Compound & Symmetry & Functional & Result & measured \\
\hline
CaAcAsTe & R3m & r2SCAN+rVV10 & mean electron effective mass 0.36 electron masses & - \\
La2IrPt & Amm2 & r2SCAN meta-GGA & reflectance (450 nm) 55 %; reflectance (550 nm) 55 %; reflectance (633 nm) 55 %; reflectance (650 nm) 55 % & - \\
calcium ferrite & I4_1/amd & HSE06 hybrid DFT & sizes of the largest moments within atomic spheres (Fe) 4.07 μB & CaFe2O4 (Pnma): ordered moment = 4 μB (for Fe, 4.2 K) \\
Rb2Nd(NO3)5·4H2O & Cc & r2SCAN meta-GGA & electrons per atom (filled shells, H 1s) 0.4; band centre from the valence band top (filled shells, H 1s) -6.42 eV; electrons per atom (filled shells, O 2p) 4.6; band centre from the valence band top (filled shells, O 2p) -2.99 eV & - \\
LaPd4Zn2Al & R-3m & r2SCAN meta-GGA & states at the Fermi level per eV per atom of its element (La 5d) 0.85; states at the Fermi level per eV per atom of its element (La 4f) 0.098; states at the Fermi level per eV per atom of its element (Pd 4d) 0.15; states at the Fermi level per eV per atom of its element (Zn 3d) 0.011; states at the Fermi level per eV per atom of its element (Al 3p) 0.42 & - \\
Na2Am(CO3)(PO4) & P21/m & r2SCAN shifted to the HSE06 gap & onset of direct absorption at 1 per μm 3.24 eV; theoretical onset above band gap 0.12 eV; onset of direct absorption at 10 per μm 3.50 eV; direct absorption at 589 nm 0.00 per μm; efficiency of an ideal solar cell 0.5 μm thick by direct absorption 1.8 % & - \\
TiW3Fe8 & P3m1 & r2SCAN meta-GGA & states at the Fermi level per eV per atom of its element (Ti 3d) 1.32; states at the Fermi level per eV per atom of its element (W 5d) 1.20; states at the Fermi level per eV per atom of its element (Fe 3d) 0.57 & - \\
Y4AsTe3 & Cmmm & r2SCAN+rVV10 & wavelength (dip in reflectance) 580 nm; reflectance (dip in reflectance) 19 % & - \\
Ba6ON2F3 & C2/m & r2SCAN meta-GGA & volume 22.2 Å³ per atom & - \\
Sr3Ag4Sn4 & Immm & r2SCAN meta-GGA & mean Bader charge (Sr) 1.38 e; mean Bader charge (Ag) -0.44 e; mean Bader charge (Sn) -0.59 e & - \\
ScHfAg & Cmcm & r2SCAN meta-GGA & unscreened plasma energy of free electrons 3.24 eV; least unscreened plasma energy over polarisations 2.31 eV; lowest plasmon 12.27 eV; sunlight absorbed by an opaque piece 42 %; daylight through a 10 nm film 26 %; width of hyperbolic range 0.00 eV & - \\
TiNbZn6 & P4/mmm & r2SCAN meta-GGA & mean Bader charge (Ti) 1.25 e; mean Bader charge (Nb) 0.82 e; mean Bader charge (Zn) -0.34 e & - \\